Computed values

MnCoS2 (space group R3m) by r²SCAN → largest atomic moment 4.02 μB, magnetisation 0.00 T, lead of parallel spins over the best other order -235 meV per magnetic atom